Computed values

When monoclinic LaZn3Ge2 (No. 12) is calculated with DFT-r2SCAN, the absorption cross section per particle volume (C_abs/V) for a small sphere immersed in water, 400 to 700 nm is 11 μm²/μm³ and the absorption cross section per particle volume (C_abs/V) for a small sphere immersed in water, 700 to 1350 nm is 4.3 μm²/μm³.

When tetragonal Hf2Ru3Ga (No. 123) is calculated with DFT-r2SCAN, the reflectance at 450 nm is 50 %, the reflectance at 550 nm is 48 %, the reflectance at 633 nm is 46 % and the reflectance at 650 nm is 46 %.